Q: What does r2SCAN0 give for trigonal Cs2InScS4 (P-3m1)?
A: The calculated E_gap is 3.86 eV.

Q: What does PET-OMAD-S (machine-learned potential) give for cubic PdCuGa2 (Fm-3m) (remark: without LO-TO splitting)?
A: The top zone-centre optical mode is 157 cm^-1.

Task: estimate the PBEsol+U result for tetragonal LaLuCu2O2Te2 (P4mm) (on the lattice of LaLuCu2O2Se2) (remark: without LO-TO splitting).
Answer: top zone-centre optical mode 499 cm^-1

Q: What does r2SCAN+rVV10+SOC give for hexagonal barium monoxide (BaO) (P6_3mc)?
A: The V/N is 23.9 Å^3/atom.